DFT results

| Crystal | Method | Remark | Result |
|---|---|---|---|
| two H sitting in one O vacancy of amorphous In-Ga-Zn oxide having In:Ga:Zn = 1:3:6 | HISS | a learned potential made the glass; not checked against measurements; a larger cell would probably lower r2SCAN's barrier at some sites | SD across sites of the minimum activation barrier for one-step recombination of two metal-bound H into H2 (charge state 0) 0.38 eV |
| oxygen interstitial (O_i) in amorphous Ga-Zn oxide with Ga:Zn = 2:1 | HSE06 | a learned potential made the glass; not checked against measurements; it may sooner change its charge at most sites; a lower hop is often missed | standard deviation over sites of the lowest single-hop barrier (charge 0, the O-O bond passes to another pair of O) 0.23 eV |
| F_O in amorphous In-Ga-Zn-O (In:Ga:Zn = 3:2:1) | HSE06 (relaxed in HSE06) | a learned potential made the glass; not checked against measurements; a lower hop is often missed; one hop doesn't show how mobile it is | spread (standard deviation) across sites of the lowest one-hop diffusion barrier of F, charge +1 0.51 eV |
| F_O in amorphous In-Ga-Zn-O (In:Ga:Zn = 1:4:1) | HISS | a learned potential made the glass; not checked against measurements; a lower hop is often missed; one hop doesn't show how mobile it is | spread (standard deviation) across sites of the lowest one-hop diffusion barrier of F, charge +1 0.66 eV |
| interstitial Cl in amorphous InGaZnO4 of low density (5.53 g/cm³) | HSE06 | a learned potential made the glass; not checked against measurements; a lower hop is often missed; one hop doesn't show how mobile it is | spread (standard deviation) across sites of the lowest one-hop diffusion barrier of Cl, charge -1 0.38 eV |
| O interstitial in amorphous In-Ga-Zn-O (In:Ga:Zn = 1:2:1) | DD-PBE0 | a learned potential made the glass; not checked against measurements; it may sooner change its charge at some sites; a lower hop is often missed | standard deviation over sites of the lowest single-hop barrier (charge -2, the spare oxide ion moves on) 0.34 eV |